Calculated properties

1. β-Si3N4(0001) with 6.0 OH and 6.0 NH per nm², carrying the product of O-H* + Mo(MeCp)(CO)2(NO) → O-Mo(CO)2(NO)* + MeCpH, reaction Mo(CO)2(NO)* + H2 → Mo(CO)(NO)(H2)* + CO, surface cell area 1.50 nm²: r2SCAN+rVV10 (remark: the precursor's own reaction is doubtful; the saddle may be that of another motion; the slab has a lower form) Mo-H distance at the transition state (a bond that the reaction forms) 1.79 Å, Mo-C distance at the transition state (a bond that the reaction breaks) 3.96 Å, lower bound on the transition state's imaginary frequency 29 cm-1, zero-point correction to the transition-state energy (relative to the separated reactants) 0.11 eV
2. Mo(C6H6)2-treated amorphous TiO2 (4.1 OH/nm², Mo(C6H6) adsorbed, C6H6 released), reaction Mo(C6H6)* + H2 → Mo(H2)* + C6H6 (with the co-reactant's H-H bond parted), surface cell area 1.46 nm²: r2SCAN+rVV10 (remark: one patch of a glass that a learned potential made; the precursor's own reaction is doubtful) Mo-H distance at the transition state (a bond that the reaction forms) 1.68 Å, Mo-C distance at the transition state (a bond that the reaction breaks, shortest of 6) 2.38 Å, Mo-C distance at the transition state (a bond that the reaction breaks, longest of 6) 2.67 Å, lower bound on the transition state's imaginary frequency 112 cm-1, zero-point correction to the transition-state energy (relative to the separated reactants) 0.14 eV
3. Cu2O(100) with 5.6 bridging OH per nm² (a model of copper's native oxide), carrying the product of O-H* + Mo(MeCp)(CO)2(NO) → O-Mo(CO)2(NO)* + MeCpH, reaction Mo(CO)2(NO)* + H2 → Mo(CO)(NO)(H2)* + CO, surface cell area 1.43 nm²: r2SCAN+rVV10 (remark: the reference surface relaxed to a lower form; the surface rearranged as it relaxed) Mo-H distance at the transition state (a bond that the reaction forms) 1.77 Å, Mo-C distance at the transition state (a bond that the reaction breaks) 3.15 Å, lower bound on the transition state's imaginary frequency 69 cm-1
4. amorphous Ta2O5 surface with 4.7 OH per nm², after dissociative adsorption Mo(cht)(CO)3 → Mo(cht)(CO)2* + CO, reaction Mo(cht)(CO)2* + H2 → Mo(cht)(CO)2(H2) (which leaves the surface), surface cell area 1.27 nm²: r2SCAN+rVV10 (remark: one patch of a glass that a learned potential made; the slab has a lower form) Mo-H distance at the transition state (a bond that the reaction forms) 2.36 Å, Mo-O distance at the transition state (a bond that the reaction breaks) 2.82 Å, lower bound on the transition state's imaginary frequency 189 cm-1, zero-point correction to the transition-state energy (relative to the separated reactants) 0.08 eV